DFT results

## non-crystalline In–Ga–Zn oxide with [In]:[Ga]:[Zn] = 1:4:1, Ga atom (bonded to 4 O; 3.32 Å from the defect) at interstitial H (charge -1; as a hydroxyl; nearest metals Ga at 2.4 Å, Ga at 2.7 Å, In at 2.8 Å, In at 3.0 Å and Ga at 3.1 Å)
HSE06 on r2SCAN geometries results
remark: such values missed their lab check; a learned potential made the glass; metals trap two of the electrons, and in HSE06 such forms are almost never as stable as charge +1; the sign means little, as η is near 1
quadrupole coupling C_Q of ⁷¹Ga: -26.2 MHz

## amorphous In-Ga-O with In:Ga = 1:5, Ga atom (bonded to 5 O at 1.84 to 2.05 Å), sample 8, generated by quenching, no defect introduced
r2SCAN with semicore states results
remark: such values missed their lab check; a learned potential made the glass
quadrupole coupling C_Q of ⁷¹Ga: -13.0 MHz

## non-crystalline In–Ga–Zn oxide with [In]:[Ga]:[Zn] = 2:1:3, Ga atom (bonded to 4 O at 1.81 to 1.90 Å), sample 5, generated by quenching, no defect introduced
r2SCAN with semicore states results
remark: such values missed their lab check; a learned potential made the glass
quadrupole coupling C_Q of ⁷¹Ga: 20.4 MHz

## non-crystalline In–Ga–Zn oxide with [In]:[Ga]:[Zn] = 3:1:1, Ga atom (bonded to 4 O at 1.78 to 1.88 Å), sample 6, generated by quenching, no defect introduced
r2SCAN with semicore states results
remark: such values missed their lab check; a learned potential made the glass
quadrupole coupling C_Q of ⁷¹Ga: 13.6 MHz

## amorphous In-Ga oxide (In:Ga = 1:2), Ga atom (bonded to 5 O at 1.86 to 2.34 Å), defect-free, quenched sample 6
r2SCAN with semicore states results
remark: such values missed their lab check; a learned potential made the glass
quadrupole coupling C_Q of ⁷¹Ga: -12.8 MHz

## amorphous In-Ga-O with In:Ga = 3:1, Ga atom (bonded to 4 O; 3.94 Å from the defect) at an O vacancy (charge 0; the missing O was bonded to 2 In and 2 Ga; nearest metals Ga at 1.7 Å, In at 2.3 Å, Ga at 2.4 Å, In at 2.5 Å and Ga at 3.5 Å)
DFT (r2SCAN) results
remark: such values missed their lab check; a learned potential made the glass; the structure isn't a minimum in HSE06; it may ionize in a larger cell
quadrupole coupling C_Q of ⁷¹Ga: 22.3 MHz
field-gradient asymmetry η: 0.30

## amorphous Ga-Zn oxide (Ga:Zn = 5:1), Ga atom (bonded to 4 O; 3.74 Å from the defect) at an O vacancy holding two H (charge 0; as two H on metals; the missing O was bonded to 3 Ga; nearest metals Ga at 1.9 Å, Ga at 2.1 Å, Ga at 2.6 Å, Ga at 3.0 Å and Ga at 3.4 Å)
DFT (r2SCAN) results
remark: such values missed their lab check; a learned potential made the glass
quadrupole coupling C_Q of ⁷¹Ga: -22.9 MHz
field-gradient asymmetry η: 0.67

## amorphous In-Ga-Zn oxide (In:Ga:Zn = 1:3:6), Ga atom (bonded to 4 O; 3.85 Å from the defect) at interstitial H (charge -1; as H on metal; nearest metals Zn at 1.6 Å, Zn at 1.7 Å, Zn at 2.9 Å, Zn at 3.1 Å and Zn at 3.2 Å)
HSE06 on r2SCAN geometries results
remark: such values missed their lab check; a learned potential made the glass; usually not the lowest form at this charge; includes a lasting rearrangement of the glass
quadrupole coupling C_Q of ⁷¹Ga: 5.4 MHz

## amorphous Ga-Zn oxide (Ga:Zn = 2:1), Ga atom (bonded to 4 O and 1 H; to 4 O without the defect; 1.62 Å from the defect) at an O vacancy holding one H (charge +1; as H on metal; the missing O was bonded to 2 Ga and 1 Zn; nearest metals Ga at 1.6 Å, Zn at 1.9 Å, Ga at 2.1 Å, Zn at 3.4 Å and Zn at 3.7 Å)
HSE06 on r2SCAN geometries results
remark: such values missed their lab check; a learned potential made the glass
quadrupole coupling C_Q of ⁷¹Ga: -16.9 MHz

## non-crystalline In–Ga–Zn oxide with [In]:[Ga]:[Zn] = 3:2:1, Ga atom (bonded to 5 O; 2.49 Å from the defect) at an O vacancy holding two H (charge +2; as one H on metal and a hydroxyl; the missing O was bonded to 2 In and 2 Ga; nearest metals Ga at 1.7 Å, In at 2.3 Å, In at 2.4 Å, Ga at 2.6 Å and In at 3.5 Å)
DFT (r2SCAN) results
remark: such values missed their lab check; a learned potential made the glass
quadrupole coupling C_Q of ⁷¹Ga: -18.5 MHz
field-gradient asymmetry η: 0.69

## amorphous form of Ga2O3, Ga atom (bonded to 5 O; to 6 O without the defect; 2.38 Å from the defect) at interstitial H (charge +1; as a hydroxyl; nearest metals Ga at 2.3 Å, Ga at 2.4 Å, Ga at 2.4 Å, Ga at 2.5 Å and Ga at 2.9 Å)
HSE06 on r2SCAN geometries results
remark: such values missed their lab check; a learned potential made the glass
quadrupole coupling C_Q of ⁷¹Ga: -12.1 MHz

## non-crystalline In–Ga–Zn oxide with [In]:[Ga]:[Zn] = 1:3:2, Ga atom (bonded to 4 O; to 5 O without the defect; 3.44 Å from the defect) at an O vacancy holding one H (charge -1; as H on metal; the missing O was bonded to 2 Ga and 1 Zn; nearest metals Ga at 1.5 Å, Ga at 1.6 Å, Zn at 2.0 Å, Ga at 3.5 Å and Zn at 3.5 Å)
LAK on r2SCAN geometries results
remark: such values missed their lab check; a learned potential made the glass; metals trap two of the electrons, and in HSE06 such forms are almost never as stable as charge +1; the sign means little, as η is near 1
quadrupole coupling C_Q of ⁷¹Ga: -19.9 MHz

## non-crystalline In–Ga–Zn oxide with [In]:[Ga]:[Zn] = 2:3:1, Ga atom (bonded to 4 O at 1.81 to 1.87 Å) (the higher in coupling of 2 such), sample 4, generated by quenching, no defect introduced
r2SCAN with semicore states results
remark: such values missed their lab check; a learned potential made the glass
quadrupole coupling C_Q of ⁷¹Ga: 20.9 MHz

## non-crystalline In–Ga–Zn oxide with [In]:[Ga]:[Zn] = 4:1:1, Ga atom (bonded to 4 O; 3.93 Å from the defect) at an O vacancy (charge +2; the missing O was bonded to 4 In; nearest metals In at 2.2 Å, In at 2.4 Å, In at 2.5 Å, In at 2.7 Å and In at 3.6 Å)
LAK on r2SCAN geometries results
remark: such values missed their lab check; a learned potential made the glass; the sign means little, as η is near 1
quadrupole coupling C_Q of ⁷¹Ga: -8.2 MHz

## amorphous In-Ga-O with In:Ga = 1:1, Ga atom (bonded to 4 O; 3.05 Å from the defect) at an O vacancy holding two H (charge +2; as one H on metal and a hydroxyl; the missing O was bonded to 3 Ga; nearest metals Ga at 1.9 Å, Ga at 2.0 Å, Ga at 2.4 Å, In at 3.3 Å and Ga at 3.3 Å)
HSE06 on r2SCAN geometries results
remark: such values missed their lab check; a learned potential made the glass
quadrupole coupling C_Q of ⁷¹Ga: 12.7 MHz

## amorphous InGaZnO4 of low density (5.24 g/cm³), Ga atom (bonded to 4 O; 3.33 Å from the defect) at an O vacancy with one H 2.3 Å away (charge +1; as H on metal; the missing O was bonded to 1 In, 1 Ga and 1 Zn; the metals nearest to the vacant site are In at 2.1 Å, Zn at 2.4 Å, Ga at 3.3 Å, In at 3.5 Å and Zn at 3.7 Å)
DFT (r2SCAN) results
remark: such values missed their lab check; a learned potential made the glass; includes a lasting rearrangement of the glass
quadrupole coupling C_Q of ⁷¹Ga: 14.7 MHz
field-gradient asymmetry η: 0.58

## amorphous In-Ga-Zn oxide (In:Ga:Zn = 1:2:1), Ga atom (neighbours O at 1.89, 1.95, 1.99 and 2.00 Å; H at 1.61 Å; nearest metal Zn at 3.04 Å; 1.61 Å from the defect) at interstitial H (charge -1; as H on metal; nearest metals Ga at 1.6 Å, Ga at 2.7 Å, Zn at 2.7 Å, Zn at 3.0 Å and Zn at 3.3 Å)
DFT (r2SCAN) results
remark: such values missed their lab check; a learned potential made the glass; usually not the lowest form at this charge
quadrupole coupling C_Q of ⁷¹Ga: -21.9 MHz
field-gradient asymmetry η: 0.33

## amorphous Ga-Zn-O with Ga:Zn = 1:1, Ga atom (with a share of the trapped electrons; neighbours O at 1.80 and 1.90 Å; H at 2.14 Å; nearest metal Zn at 2.35 Å; 1.85 Å from the defect) at an O vacancy holding one H (charge -1; as H on metal; the missing O was bonded to 2 Ga and 1 Zn; nearest metals Ga at 1.8 Å, Ga at 1.8 Å, Zn at 2.4 Å, Zn at 3.0 Å and Zn at 3.3 Å)
DFT (r2SCAN) results
remark: such values missed their lab check; a learned potential made the glass; metals trap two of the electrons; the sign means little, as η is near 1
quadrupole coupling C_Q of ⁷¹Ga: -50.5 MHz
field-gradient asymmetry η: 0.96

## amorphous In-Ga oxide (In:Ga = 2:1), Ga atom (bonded to 5 O at 1.87 to 2.07 Å), defect-free, quenched sample 4
LAK on r2SCAN geometries results
remark: such values missed their lab check; a learned potential made the glass
quadrupole coupling C_Q of ⁷¹Ga: 29.9 MHz